First-principles data

phonons at Γ and the response to a field (r2SCAN+rVV10) predicts that HgTe6 in C2 has a static permittivity, as AMSET was given it of 38.6 and a polar phonon's effective energy of 11 meV.
r2SCAN+U gives NiLiAsO4 in P4_122 a density of 5.02 g/cm³ and an energy above competing phases of 0 meV/atom.